Computed values

vacant O site with 2 N occupying 2 adjacent O sites, near the amorphous Al2O3/amorphous InGaZnO4 interface, a-InGaZnO4 side of interface 2, d = 0.7 Å by HSE06 hybrid DFT (remark: one site in one model; one charge is only metastable; the glass itself may hold the carrier; the defect moves or rebonds away from this site; includes a wider rearrangement of the stack; this method missed its lab check) → thermodynamic charge-state transition energy (0/-2) measured from the valence band top of amorphous InGaZnO4 3.15 eV
an O vacancy with added NH near the interface of amorphous SiO2 on amorphous InGaZnO4 (model 2), 0.5 Å into the amorphous InGaZnO4 from interface 1 by HISS (remark: one site in one model; the glass itself may hold the carrier; the passivant doesn't stay bonded at the defect; includes a wider rearrangement of the stack; the same calculation in HSE06 missed its lab check) → thermodynamic charge-state transition energy (+3/+1) measured from the valence band top of amorphous InGaZnO4 0.99 eV
O vacancy near the amorphous HfO2/amorphous InGaZnO4 interface, a-HfO2 side of interface 1, d = 1.1 Å by HSE06 hybrid DFT (remark: one site in one model; one charge is only metastable; a nearby site is lower; a lower state of another sort isn't counted; a lower structure may be missing; this method missed its lab check) → thermodynamic charge-state transition energy (+2/+1) measured from the valence band top of amorphous InGaZnO4 3.40 eV